{"compound": "wurtzite gallium nitride", "space_group": "#186", "system": "H_{i}–Fe_{Ga} complex, charge +1, spin 5/2, about C3v symmetry, nucleus: Ga with 4 N at 1.93 to 2.08 Å, 4.29 Å from the atom with the most spin", "method": "DFT-HSE06", "quadrupole coupling eQVzz/h of ⁶⁹Ga [MHz]": 31.1, "field-gradient asymmetry η": 0.00, "net spin on the atom (in its Voronoi cell) [electrons]": 0.019, "net s spin on the atom (in its PAW sphere) [electrons]": 0.004, "net p spin on the atom (in its PAW sphere) [electrons]": 0.014, "net d spin on the atom (in its PAW sphere) [electrons]": 0.003}
{"compound": "quartz (silica)", "space_group": "#154", "system": "Ir_{Si}, charge -3, spin 1, about C1 symmetry, nucleus: O with 1 Si at 1.56 Å and 1 Ir at 2.18 Å, 2.18 Å from the atom with the most spin", "method": "DFT-HSE06", "remark": "the ground state is unsure", "principal ¹⁷O hyperfine value (smallest in size) [MHz]": -46.2, "principal ¹⁷O hyperfine value (middle in size) [MHz]": -51.4, "principal ¹⁷O hyperfine value (largest in size) [MHz]": -76.7, "core-polarization part of the isotropic ¹⁷O hyperfine coupling [MHz]": 8.78}
{"compound": "SrTiO3 (perovskite, 8 f.u.) with 1 Ga-for-Ti and 1 Nb-for-Ti substitutions", "system": "space group P1, fully optimized lattice, most stable atomic arrangement found", "method": "DFT-PBEsol", "remark": "not checked against measurements", "lowest zone-center optical phonon (40-atom cell, no LO-TO splitting) [cm-1]": 28, "highest zone-center optical phonon (40-atom cell, no LO-TO splitting) [cm-1]": 836}
{"compound": "bare Cu(111)", "system": "(cyclopentadienyl)tris(dimethylamido)hafnium adsorbed on a full inhibitor layer of pivalic acid (bound by tBuCOOH → C5H9O2* + ½ H2; 3.4 per nm²), 1.48 nm² cell", "method": "r2SCAN+rVV10", "shortest distance from the molecule's H to an inhibitor's H [Å]": 2.21, "height of the precursor's Hf above the undisturbed layer's top heavy atom [Å]": 3.9, "net Bader charge of the adsorbed molecule [e]": 0.01}
{"compound": "bare Ru(0001)", "system": "Cl atom (in Cl3Si; bonded to Si, and to Ru of the surface; one of 2 alike) of reacted SiCl4 (split into Cl3Si (on Ru) and Cl (on Ru)), coverage 0.99 per nm²", "method": "r2SCAN ΔSCF on r2SCAN+rVV10 geometries", "remark": "its lab check passed, but had no case like this; other products may be lower", "core-level Cl 2p3/2 binding energy (from the Fermi level, calibrated to one measured line) [eV]": 199.16}
{"compound": "gas-phase reaction MoO2(tBu-amd)2 + NH3 → MoO2(NH2)(tBu-amd) + HtBu-amd", "system": "tBu-amd: N,N'-di-tert-butylacetamidinato", "method": "transition-state theory on r2SCAN-D4//PBE0-D3(BJ)", "remark": "not checked against measurements; the barrier from the reactants' complex may be much higher", "log10 of the rate per molecule in s⁻¹ under 100 Pa of the co-reactant (200 °C)": -5.6, "log10 of the rate per molecule in s⁻¹ under 100 Pa of the co-reactant (300 °C)": -4.3, "log10 of the rate per molecule in s⁻¹ under 100 Pa of the co-reactant (400 °C)": -3.4}
{"compound": "adsorbed Bi cluster of size n = 6 on Mo(110)", "system": "most stable cluster geometry obtained, surface reaction not included", "method": "DFT-PBEsol", "remark": "the same calculation in r2SCAN+rVV10 missed its lab check; a larger cell may hold a lower, longer shape", "energy to detach one atom as an isolated adatom [eV]": 0.14}
{"compound": "amorphous TiO2 with 4.1 OH/nm²", "system": "tricarbonyl(trimethylenemethane)ruthenium adsorbed on a full inhibitor layer of pyridine (bound by pyridine + H* → C5H6N*; 1.4 per nm²), A = 1.46 nm² per cell", "method": "transition-state theory on r2SCAN+rVV10", "remark": "not checked against measurements; one patch of a glass that a learned potential made; the reference layer relaxed to a lower form; with estimated vibrations", "Arrhenius activation energy of molecular desorption (250 °C) [eV]": 0.63, "log10 of the prefactor of molecular desorption in s⁻¹ (250 °C)": 17.6, "log10 of the rate constant of molecular desorption in s⁻¹ (150 °C)": 10.0, "log10 of the rate constant of molecular desorption in s⁻¹ (250 °C)": 11.5, "log10 of the rate constant of molecular desorption in s⁻¹ (350 °C)": 12.4}
{"compound": "amorphous InGaZnO4 of low density (5.24 g/cm³)", "system": "Ga atom (bonded to 5 O at 1.83 to 2.15 Å), defect-free, quenched sample 7", "method": "DFT-r2SCAN", "remark": "such values missed their lab check; a learned potential made the glass", "quadrupole coupling C_Q of ⁷¹Ga [MHz]": -12.9, "field-gradient asymmetry η": 0.79}
{"compound": "w-aluminum nitride", "system": "Vac_{N}, M_tot = 0 μ_B at q = -1, M_tot = 1 μ_B at q = -2", "method": "HISS + one-dimensional multiphonon theory with HSE06 coupling", "remark": "the spin is unsure; a lower electronic state was found; the carrier changes its orbital on the way; from an extrapolated curve; depends on where the coupling is taken; such values missed their lab check badly, and real capture can be far faster", "direct multiphonon capture cross-section at 300 K (electron capture at charge -1) [cm²]": 2.2e-19}
{"compound": "Sn substitutional at the Se site of freestanding single-layer 2H-WSe2", "method": "DFT-HSE06", "remark": "not checked against measurements", "formation energy when neutral (from α-Sn and solid Se) [eV]": 3.22}
{"compound": "[Cu(C2H4NO2)(H2O)3]⁺ in aqueous solution", "system": "square pyramidal, doublet, ligand bound by 1 O on N and 1 carbonyl O, protonated at amide N; ligand, in any protonation state: acetohydroxamate", "method": "B3LYP-D4/C-PCM with no outer waters", "O-H bond length of the most positive H [Å]": 0.972, "zero-point energy [kJ/mol]": 370.2, "coordination number of Cu": 5}